Simulation summary

r2SCAN run on CaZr5N6 (C2/m, no. 12) finished: Ca 3d partial density of states at the Fermi level per eV per Ca atom = 0.093, Zr 4d partial density of states at the Fermi level per eV per Zr atom = 0.47, N 2p partial density of states at the Fermi level per eV per N atom = 0.097
r2SCAN run on Mg5PdAu2Sn2 (P4/mbm, no. 127) finished: Pd 4d partial density of states at the Fermi level per eV per Pd atom = 0.090, Au 5d partial density of states at the Fermi level per eV per Au atom = 0.050, Sn 5s partial density of states at the Fermi level per eV per Sn atom = 0.052, Sn 5p partial density of states at the Fermi level per eV per Sn atom = 0.59
r2SCAN run on Mg8Mn (I4/mmm, no. 139) finished: Mn 3d partial density of states at the Fermi level per eV per Mn atom = 0.65
r2SCAN run on Ir4Zn2GaGe (P4/mmm, no. 123) finished: Ir 5d partial density of states at the Fermi level per eV per Ir atom = 0.20, Zn 3d partial density of states at the Fermi level per eV per Zn atom = 0.009, Ga 4s partial density of states at the Fermi level per eV per Ga atom = 0.035, Ga 4p partial density of states at the Fermi level per eV per Ga atom = 0.070, Ge 4s partial density of states at the Fermi level per eV per Ge atom = 0.041, Ge 4p partial density of states at the Fermi level per eV per Ge atom = 0.083
r2SCAN run on CaNi2Si3 (Cmcm) finished: Ca 3d partial density of states at the Fermi level per eV per Ca atom = 0.19, Ni 3d partial density of states at the Fermi level per eV per Ni atom = 0.20, Si 3p partial density of states at the Fermi level per eV per Si atom = 0.18
r2SCAN run on Zr3Fe2Pd (P4/mmm) finished: Zr 4d partial density of states at the Fermi level per eV per Zr atom = 0.47, Fe 3d partial density of states at the Fermi level per eV per Fe atom = 0.65, Pd 4d partial density of states at the Fermi level per eV per Pd atom = 0.16
r2SCAN+rVV10 run on TlAgUTe3 (Cmcm, no. 63) finished: Tl 6s partial density of states at the Fermi level per eV per Tl atom = 0.004, Tl 6p partial density of states at the Fermi level per eV per Tl atom = 0.025, Ag 4d partial density of states at the Fermi level per eV per Ag atom = 0.021, U 6d partial density of states at the Fermi level per eV per U atom = 0.14, U 5f partial density of states at the Fermi level per eV per U atom = 1.67, Te 5s partial density of states at the Fermi level per eV per Te atom = 0.006
r2SCAN run on TbNiAl4 (Cmcm, no. 63) finished: Tb 5d partial density of states at the Fermi level per eV per Tb atom = 0.52, Ni 3d partial density of states at the Fermi level per eV per Ni atom = 0.28, Al 3p partial density of states at the Fermi level per eV per Al atom = 0.22